An In atom (bonded to 6 O; 3.97 Å from the defect) at an O vacancy holding two H (charge +2; as one H on metal and a hydroxyl; the missing O was bonded to 3 In and 1 Zn; nearest metals Zn at 1.7 Å, In at 2.0 Å, In at 2.6 Å, In at 3.0 Å and In at 3.6 Å) in amorphous In-Zn-O with In:Zn = 1:3 was studied in r²SCAN (remark: such values missed their lab check, which had only other elements; a learned potential made the glass), where its C_Q(¹¹⁵In) equals 211 MHz and its EFG asymmetry parameter η equals 0.49. An In atom (bonded to 6 O; to 5 O without the defect; 2.72 Å from the defect) at interstitial H (charge +1; as a hydroxyl; nearest metals In at 2.7 Å, In at 2.7 Å, In at 2.8 Å, Ga at 3.1 Å and In at 3.5 Å) in amorphous In-Ga-O with In:Ga = 3:1 was studied in r²SCAN (remark: such values missed their lab check, which had only other elements; a learned potential made the glass), where its C_Q(¹¹⁵In) equals 179 MHz and its EFG asymmetry parameter η equals 0.70. An In atom (bonded to 6 O at 2.12 to 2.49 Å) (the lower in coupling of 2 such) in amorphous In-Ga-Zn-O (In:Ga:Zn = 3:2:1) (pristine, quenched model 3) was studied in HSE06 on r²SCAN geometries (remark: such values missed their lab check, which had only other elements; a learned potential made the glass), where its C_Q(¹¹⁵In) equals -263 MHz. An In atom (with a share of the trapped electrons; neighbours O at 2.07, 2.17, 2.32 and 2.45 Å; nearest metal Ga at 2.96 Å; 1.64 Å from the defect) at an O vacancy (charge 0; the missing O was bonded to 3 In and 1 Ga; nearest metals In at 1.6 Å, In at 2.0 Å, Ga at 2.4 Å, In at 2.4 Å and In at 3.7 Å) in amorphous In-Ga-O with In:Ga = 1:1 was studied in HSE06 on r²SCAN geometries (remark: such values missed their lab check, which had only other elements; a learned potential made the glass; the sign means little, as η is near 1), where its C_Q(¹¹⁵In) equals -320 MHz and its EFG asymmetry parameter η equals 0.96. An In atom (bonded to 5 O at 2.05 to 2.34 Å) in amorphous In-Ga oxide (In:Ga = 2:1) (defect-free, quenched sample 4) was studied in HSE06 on r²SCAN geometries (remark: such values missed their lab check, which had only other elements; a learned potential made the glass), where its C_Q(¹¹⁵In) equals -357 MHz. Within LAK on r²SCAN geometries, an In atom (bonded to 5 O and 1 H; to 6 O without the defect; 2.10 Å from the defect) at an O vacancy holding one H (charge +1; as H on metal; the missing O was bonded to 2 In and 1 Ga; nearest metals Ga at 1.7 Å, In at 2.1 Å, In at 2.3 Å, Ga at 3.4 Å and Ga at 3.5 Å) in amorphous In-Ga-O with In:Ga = 1:2 (remark: such values missed their lab check, which had only other elements; a learned potential made the glass) is found to have a C_Q(¹¹⁵In) of 154 MHz. Within r²SCAN, an In atom (bonded to 5 O at 2.08 to 2.27 Å) in amorphous In-Ga-Zn-O (In:Ga:Zn = 1:4:1) (pristine, quenched model 5) (remark: such values missed their lab check, which had only other elements; a learned potential made the glass; the sign means little, as η is near 1) is found to have a C_Q(¹¹⁵In) of -162 MHz and an EFG asymmetry parameter η of 0.96. An In atom (bonded to 6 O; 3.54 Å from the defect) at interstitial H (charge -1; as a hydroxyl; nearest metals Zn at 2.5 Å, In at 2.5 Å, In at 2.7 Å, In at 2.8 Å and In at 3.0 Å) in amorphous In-Ga-Zn-O (In:Ga:Zn = 4:1:1) was studied in r²SCAN (remark: such values missed their lab check, which had only other elements; a learned potential made the glass; metals trap two of the electrons, and in HSE06 such forms are almost never as stable as charge +1; includes a lasting rearrangement of the glass), where its C_Q(¹¹⁵In) equals 71 MHz and its EFG asymmetry parameter η equals 0.86. An In atom (bonded to 5 O; to 6 O without the defect; 2.26 Å from the defect) at an O vacancy (charge +2; the missing O was bonded to 1 In and 3 Zn; nearest metals Zn at 2.2 Å, In at 2.3 Å, Zn at 2.3 Å, Zn at 2.5 Å and Zn at 3.3 Å) in amorphous In-Zn-O with In:Zn = 1:5 was studied in HSE06 on r²SCAN geometries (remark: such values missed their lab check, which had only other elements; a learned potential made the glass), where its C_Q(¹¹⁵In) equals 317 MHz. Within r²SCAN, an In atom (bonded to 5 O; to 6 O without the defect; 2.60 Å from the defect) at an O vacancy (charge +2; the missing O was bonded to 4 In; nearest metals In at 2.6 Å, In at 2.7 Å, In at 2.7 Å, In at 2.8 Å and Zn at 3.4 Å) in amorphous In-Zn-O with In:Zn = 1:1 (remark: such values missed their lab check, which had only other elements; a learned potential made the glass; includes a lasting rearrangement of the glass) is found to have a C_Q(¹¹⁵In) of -314 MHz and an EFG asymmetry parameter η of 0.44. An In atom (bonded to 5 O at 2.08 to 2.21 Å) in amorphous In-Ga-Zn oxide (In:Ga:Zn = 5:1:3) (defect-free, quenched sample 5) was studied in r²SCAN (remark: such values missed their lab check, which had only other elements; a learned potential made the glass), where its C_Q(¹¹⁵In) equals 258 MHz and its EFG asymmetry parameter η equals 0.60. An In atom (bonded to 6 O; 3.28 Å from the defect) at an O vacancy holding one H (charge -1; as H on metal; the missing O was bonded to 4 In; nearest metals In at 2.0 Å, In at 2.0 Å, In at 2.5 Å, In at 2.5 Å and Zn at 3.4 Å) in amorphous In-Ga-Zn-O (In:Ga:Zn = 10:1:1) was studied in LAK on r²SCAN geometries (remark: such values missed their lab check, which had only other elements; a learned potential made the glass; it may ionize in a larger cell; metals trap two of the electrons, and in HSE06 such forms are almost never as stable as charge +1), where its C_Q(¹¹⁵In) equals 178 MHz. An In atom (bonded to 5 O; 3.36 Å from the defect) at interstitial H (charge -1; as H on metal; nearest metals In at 1.7 Å, In at 2.5 Å, In at 3.1 Å, In at 3.3 Å and In at 3.4 Å) in amorphous In-Zn oxide (In:Zn = 5:1) was studied in HSE06 on r²SCAN geometries (remark: such values missed their lab check, which had only other elements; a learned potential made the glass; usually not the lowest form at this charge; includes a lasting rearrangement of the glass), where its C_Q(¹¹⁵In) equals -179 MHz. Within r²SCAN, an In atom (bonded to 5 O; to 6 O without the defect; 2.48 Å from the defect) at an O vacancy holding one H (charge -1; as H on metal; the missing O was bonded to 2 In and 2 Zn; nearest metals Zn at 1.9 Å, In at 2.1 Å, Zn at 2.4 Å, In at 2.5 Å and Zn at 2.9 Å) in amorphous In-Zn-O with In:Zn = 1:2 (remark: such values missed their lab check, which had only other elements; a learned potential made the glass; it may ionize in a larger cell; metals trap two of the electrons, and in HSE06 such forms are almost never as stable as charge +1; includes a lasting rearrangement of the glass) is found to have a C_Q(¹¹⁵In) of 265 MHz and an EFG asymmetry parameter η of 0.61. Within r²SCAN, an In atom (bonded to 5 O; 3.08 Å from the defect) at an O vacancy (charge +2; the missing O was bonded to 1 In and 3 Zn; nearest metals Zn at 2.2 Å, Zn at 2.2 Å, Zn at 2.3 Å, In at 2.4 Å and Zn at 3.0 Å) in amorphous In-Ga-Zn-O (In:Ga:Zn = 1:3:6) (remark: such values missed their lab check, which had only other elements; a learned potential made the glass; includes a lasting rearrangement of the glass) is found to have a C_Q(¹¹⁵In) of -363 MHz and an EFG asymmetry parameter η of 0.04. An In atom (bonded to 5 O; 3.05 Å from the defect) at interstitial H (charge -1; as H on metal; nearest metals Zn at 1.9 Å, In at 1.9 Å, In at 2.1 Å, In at 3.1 Å and In at 3.2 Å) in amorphous In-Ga-Zn oxide (In:Ga:Zn = 3:1:1) was studied in HSE06 on r²SCAN geometries (remark: such values missed their lab check, which had only other elements; a learned potential made the glass; usually not the lowest form at this charge; includes a lasting rearrangement of the glass), where its C_Q(¹¹⁵In) equals -288 MHz.